We ran r2SCAN on silicon on the carbon site in 4H-SiC (4H polytype, charge 0, C3v symmetry, local vibrational mode: the 2nd highest of 2, 2-fold degenerate, in a phonon gap) (remark: its lab check passed, but had no case like this) and found that its ²⁸Si→³⁰Si isotope shift of the harmonic frequency for the defect's Si atom is -10.0 cm^-1. We ran r2SCAN on a hydrogen–lanthanum defect pair (H<sub>i</sub>–La<sub>Zr</sub>) in monoclinic ZrO<sub>2</sub> (charge -2, C1 symmetry, local vibrational mode: the 3rd highest of 3) and found that its ¹⁶O → ¹⁸O isotope shift of the harmonic frequency for an O atom 2.32 Å from the defect H atom is -3.2 cm^-1. When a hydrogen–sulfur defect pair (H<sub>i</sub>–S<sub>O</sub>) in wurtzite ZnO (charge +1, Cs symmetry, local vibrational mode: the highest of 4 found about its light atoms, mainly a stretch of O-H) is calculated with r2SCAN (remark: further local modes may be missing), the Δω<sub>harm</sub> (H→D at the defect) is -946.7 cm^-1, the ν(H)/ν(D) (harmonic, H → D at the defect) is 1.374 and the ¹⁶O → ¹⁸O isotope shift of the harmonic frequency for an O atom 0.98 Å from the defect H atom is -11.2 cm^-1. When a hydrogen–hydrogen defect pair (H<sub>i</sub>–H<sub>i</sub>) in rock-salt MgO (charge 0, C3v symmetry, local vibrational mode: the highest of 4, mainly a stretch of H-H) is calculated with r2SCAN (remark: the structure may be metastable in r2SCAN; the structure changed as it relaxed; rough, as the stretch pulls hard on its neighbours), the isotope shift of the harmonic frequency on replacing both H atoms of the defect with D is -1013.8 cm^-1 and the ratio of harmonic wavenumbers before and after replacing both H atoms in the defect with deuterium is 1.412. When an oxygen–hydrogen defect pair (O<sub>i</sub>–H<sub>i</sub>) in baddeleyite-type HfO<sub>2</sub> (charge +1, at a 3-fold site of O, C1 symmetry, local vibrational mode: the highest of 4, mainly a stretch of O-H) is calculated with r2SCAN, the Δω<sub>harm</sub> (H→D at the defect) is -962.2 cm^-1, the ν(H)/ν(D) (harmonic, H → D at the defect) is 1.375 and the ¹⁶O → ¹⁸O isotope shift of the harmonic frequency for an O atom 0.97 Å from the defect H atom is -11.0 cm^-1. When a hydrogen–iron defect pair (H<sub>i</sub>–Fe<sub>Ga</sub>) in wurtzite GaN (charge +1, C3v symmetry, local vibrational mode: the highest of 3, mainly a stretch of N-H) is calculated with r2SCAN, the Δω<sub>harm</sub> (H→D at the defect) is -933.8 cm^-1, the ν(H)/ν(D) (harmonic, H → D at the defect) is 1.372 and the ν<sub>harm</sub>(¹⁵N) − ν<sub>harm</sub>(¹⁴N) for substitution of one N at a distance of 1.02 Å from the defect H is -6.9 cm^-1. We ran r2SCAN on a hydrogen–aluminum defect pair (H<sub>i</sub>–Al<sub>Si</sub>) in hafnon (HfSiO<sub>4</sub>) (charge 0, C1 symmetry, local vibrational mode: the 3rd highest of 4, a bend or wag of H across its bond to O, in a phonon gap) (remark: its lab check passed, but had no case like this) and found that its ¹⁶O → ¹⁸O isotope shift of the harmonic frequency for an O atom 0.98 Å from the defect H atom is -5.3 cm^-1. We ran r2SCAN on B on Ga's site next to interstitial H in zinc-blende GaAs in F-43m (charge 0, C3v symmetry, local vibrational mode: the 3rd highest of 4, 2-fold degenerate) (remark: less sure, as it changed much in a smaller cell) and found that its Δω<sub>harm</sub> (H→D at the defect) is -31.6 cm^-1, its ν(H)/ν(D) (harmonic, H → D at the defect) is 1.065 and its Δω<sub>harm</sub> (¹¹B→¹⁰B at defect B) is 21.0 cm^-1.